* 4H-SiC in P6_3mc, N–H complex (N_i–H_i), 4H polytype, charge 0, Cs symmetry, local vibrational mode: the 2nd highest of 8, a bend or wag of H across its bond to C: r²SCAN harmonic ¹⁴N → ¹⁵N isotope shift for the defect N atom -3.9 1/cm, change in harmonic vibrational frequency when carbon-13 replaces one carbon-12 atom 1.09 Å from the defect's hydrogen -1.7 1/cm
* Ru in P6_3/mmc, vacancy (V_Ru): PBEsol + defect scattering theory direction-averaged residual resistivity per atomic percent in the dilute limit 6.86 μΩ cm per at.%
* amorphous InGaZnO4 generated with a cooling rate of 3 K/ps, O atom (bonded to 1 In, 1 Ga and 2 Zn; 3.12 Å from the defect) at interstitial H (charge -1; as H on metal; nearest metals Zn at 1.6 Å, Zn at 1.8 Å, Ga at 2.8 Å, Ga at 3.0 Å and In at 3.1 Å): HSE06 on r²SCAN geometries (remark: such values missed their lab check; a learned potential made the glass; usually not the lowest form at this charge) C_Q(¹⁷O) -3.71 MHz
* Si(100)-(2×1) with one Cl on each dimer atom and adsorbed HfI4, coverage 0.85 per nm², intact: rev-vdW-DF2//r²SCAN+rVV10 (remark: not checked against measurements; at best metastable, as a reacted form is lower in r2SCAN+rVV10) energy of adsorption, negative when adsorption is favorable -0.39 eV
* monoclinic HfO2(-111) hydroxylated to 2.3 bridged and 2.3 terminal OH groups/nm², Hf atom (in C5H5Hf; bonded to 5 C, and to 3 O of the surface) of the adsorbed product of the step O-H* + (O)2Hf(C5H5)(NMe2)* → (O)3Hf(C5H5)* + HNMe2 (earlier: HfCp(NMe2)3 binds at O-H and loses NMe2 as HNMe2, then the grafted group loses NMe2 as HNMe2 to another O-H), coverage 0.76 per nm²: HSE06 ΔSCF on r²SCAN+rVV10 geometries (remark: its lab check passed, but had no case like this; its calibration, in a metal, may not carry over; the product may have lower forms; less sure for a transition metal in a compound) Hf 4f7/2 XPS binding energy referred to the vacuum level of the surface before adsorption and calibrated to a single measured peak 21.21 eV
* gaseous BF3⁺, doublet, cation of: boron trifluoride: ωB97X-D3(BJ) Hirshfeld charge on B 0.63 e, Hirshfeld q_min(F) 0.00 e, most positive F net atomic charge by Hirshfeld partitioning 0.18 e, spin population (Hirshfeld) of the boron atom 0.00, least positive Hirshfeld spin population of any fluorine atom 0.00, maximum Hirshfeld net spin (α − β) at any one fluorine centre 0.50
* cyclo[C(CHC)CCHCHCH]* → CCHCHCHCCHC* on Rh(211): harmonic transition-state theory on r²SCAN+rVV10//rev-vdW-DF2 (remark: the same calculation in rev-vdW-DF2 missed its lab check on barriers; the slab's lower magnetic state isn't used) log10 of the forward rate constant in s⁻¹ at 200 °C 2.7, log10 of the forward rate constant in s⁻¹ at 300 °C 4.6, log10 of the forward rate constant in s⁻¹ at 400 °C 5.9, decadic logarithm of the backward rate coefficient in s⁻¹ at 300 °C 2.5
* gas-phase reaction NH3 + cyclo[NHSiH2NHSiH2] → NH2SiH2NHSiH2NH2, second reactant: a molecular model of a silazane ring of two Si; surface modeled: silicon nitride: transition-state theory with Eckart tunneling on PW6B95-D3(BJ)//ωB97X-D3(BJ) (remark: not checked against measurements; a structure keeps a stray imaginary mode) log10 of the high-pressure-limit rate constant (cm³ molecule⁻¹ s⁻¹) at 100 °C -22.6, log10 of the high-pressure-limit rate constant (cm³ molecule⁻¹ s⁻¹) at 200 °C -20.7, log10 of the high-pressure-limit rate constant (cm³ molecule⁻¹ s⁻¹) at 300 °C -19.4, log10 of the high-pressure-limit rate constant (cm³ molecule⁻¹ s⁻¹) at 400 °C -18.5
* reaction Ti(N(CH3)2)4* → Ti(N(CH3)2)3* + N(CH3)2* on Al-terminated γ-TiAl(110): harmonic transition-state theory on r²SCAN+rVV10//rev-vdW-DF2 (remark: the same calculation in rev-vdW-DF2 missed its lab check on barriers; the slab's lower magnetic state isn't used) log10 of the forward rate constant in s⁻¹ at 200 °C 10.9, log10 of the forward rate constant in s⁻¹ at 300 °C 11.1, log10 of the forward rate constant in s⁻¹ at 400 °C 11.2, 300 °C reverse rate constant per site at unit coverages, log10(k/s⁻¹) -0.5, log10 of the reactive uptake coefficient per gas-surface collision at T = 300 °C 0.0
* Cu in Fm-3m, pair of substitutional Mg and Cl atoms on the Cu sublattice, 108-site supercell, 2.51 Å apart, on lattice sites 2.53 Å apart, sharing 4 host neighbours: r²SCAN change in relaxation volume upon pair formation 0.7 Å3, largest displacement among the host lattice atoms 0.16 Å, Mg Bader charge 1.54 e, nearest Mg–Cu separation 2.57 Å, displacement of Mg from the ideal lattice site 0.01 Å, Cl Bader charge -0.68 e
* clean W(110), surface W atom (bonded to 10 W, and to O and Cl of the adsorbate; 0.1 Å above the adsorbate-free surface's top heavy atom) beside reacted MoOCl4 (split into Cl2Mo (on W), O (on W) and 2 × Cl (on W)), coverage 0.88 per nm²: r²SCAN+rVV10 (remark: other products may be lower) min. W-W bond distance 2.69 Å, longest W–W bond length 3.16 Å, bond length between surface W and adsorbate O 2.09 Å, bond length between surface W and adsorbate Cl 2.61 Å
* Nd-substituted GaN in the layered hexagonal phase, kept flat, with Nd at 4.17% cation-site occupancy, stress-free, one quasi-random Ga46Nd2N48 cell: HSE06 on r²SCAN+rVV10 geometries (remark: not checked against measurements; 4f levels left out) valence-band-edge shift from the wurtzite phase, referenced to the anions 0.57 eV, ΔEc relative to wurtzite (anion-aligned) -0.07 eV
* gaseous Zr(OEt), name: ethoxozirconium: binary-encounter-Bethe (BEB) theory on Hartree-Fock orbitals with an ωB97M-V threshold (remark: not checked against measurements; Hartree-Fock's electronic state may differ from DFT's) total electron-impact ionization cross section Q_ion(8 eV) 1.32 Å², total electron-impact ionization cross section Q_ion(10 eV) 2.65 Å², total electron-impact ionization cross section Q_ion(12 eV) 3.72 Å², total electron-impact ionization cross section Q_ion(15 eV) 5.15 Å², total electron-impact ionization cross section Q_ion(20 eV) 7.48 Å², total electron-impact ionization cross section Q_ion(30 eV) 10.4 Å²
* the gas-phase dissociation i-C3F7CN → (CF3)2CCN + F, parent molecule: heptafluoroisobutyronitrile: PBE0-D3(BJ)//ωB97X-D3(BJ) (remark: not checked against measurements) energy required to break the bond at T = 0 K 3.92 eV
* additional Cl atom in a-Ta36Si14N50, mean over cells, most stable site half filled in equilibrium with ideal Cl2 gas: RPBE on rescaled r²SCAN geometries (remark: not checked against measurements; a most stable site has a host atom moved to another place, and a lower one may have been missed; the glass itself settled at a site, which makes this unsure; a learned potential made the glass) log₁₀ P (gas pressure P in bar) at 25 °C -1.2, log₁₀ P (gas pressure P in bar) at 100 °C 0.8, log₁₀ P (gas pressure P in bar) at 400 °C 4.4
* Ge_1 on Mo(110): r²SCAN+rVV10 (remark: this method missed its lab check on barriers) lowest hopping diffusion barrier 0.664 eV
* wurtzite GaN, H–As complex (H_i–As_N), charge -1, atom: N with 4 Ga at 1.91 to 1.99 Å, 2.4 Å from the defect: PBEsol ΔSCF on r²SCAN geometries (remark: such values missed their lab check) N 1s binding energy shift with respect to the pristine bulk -0.91 eV
* α-quartz SiO2, O–Zr complex (O_i–Zr_Si), charge 0, atom: O with 1 O at 1.52 Å and 1 Zr at 2.04 Å, part of the defect: r²SCAN ΔSCF (remark: such values missed their lab check) initial-state O 1s binding-energy shift with respect to the pristine crystal 1.26 eV
* decomposition SiClF3* → SiClF2* + F* over Ni-terminated δ-Ni2Si(100), indexed with b < a < c: optB88-vdW//rev-vdW-DF2 (remark: the same calculation in rev-vdW-DF2 missed its lab check; DFT didn't follow the whole path) forward activation barrier from the adsorbed reactant 0.79 eV, transition-state level on the energy profile, with the gas-phase reactant as zero 0.24 eV
* Al2Ca in Fd-3m, interstitial N: GGA-PBEsol (remark: not checked against measurements) formation energy relative to the most stable N site in the extreme Al-rich limit, where a native defect has zero formation energy 0.00 eV, formation energy relative to the most stable N site in the extreme Ca-rich limit, where a native defect has zero formation energy 0.00 eV, ΔEf relative to the most stable N site (midpoint chemical potentials) 0.00 eV
* tetragonal (P42/nmc) HfO2 with Y on 6.25% of the cation sites and compensating vacancies on 1.56% of the O sites, clamped to the polar phase's (001) plane at +2% biaxial strain, in its own lowest orientation, one quasi-random Hf30Y2O63 cell: r²SCAN+rVV10 (remark: not checked against measurements; the tetragonal cell is distorted, and is tetragonal only on average) short lattice constant of the pseudocubic cell 5.071 Å, pseudocubic lattice parameter bpc, with apc ≤ bpc ≤ cpc 5.135 Å, longest edge of the pseudocubic cell 5.350 Å
* dissociation of adsorbed NH2 into NH* and H* on Si-terminated NiSi2(111): harmonic transition-state theory on rev-vdW-DF2 (remark: this method missed its lab check on barriers) log10 of the forward rate constant in s⁻¹ at 200 °C -3.6, log10 of the forward rate constant in s⁻¹ at 300 °C -0.9, log10 of the forward rate constant in s⁻¹ at 400 °C 1.0, 300 °C reverse rate constant per site at unit coverages, log10(k/s⁻¹) 7.1
* [B(C2O4)(OH)2]⁻ dissolved in water, tetrahedral, singlet, ligand bound by 2 carboxyl O; ligand, in any protonation state: oxalate: ωB97M-V/SMD//B3LYP-D4 with no outer waters ligand carboxyl O–B Wiberg bond order 0.60, Wiberg index for the boron–hydroxide bond 0.88
* monoclinic (P21/c) ZrO2 with In on 6.25% of the cation sites and compensating vacancies on 1.56% of the O sites, clamped to the polar phase's (111) plane at +2% biaxial strain, in its own lowest orientation, one quasi-random Zr30In2O63 cell: LDA (remark: not checked against measurements) short lattice constant of the pseudocubic cell 4.933 Å, pseudocubic lattice parameter bpc, with apc ≤ bpc ≤ cpc 5.087 Å, longest edge of the pseudocubic cell 5.296 Å